formula	symmetry	theory	electronic DOS in a window of about ±0.4 eV centered on the Fermi energy [states/eV per atom]
Pt$_{2}$Sn$_{3}$	P6$_{3}$/mmc, #194	DFT-LDA	0.340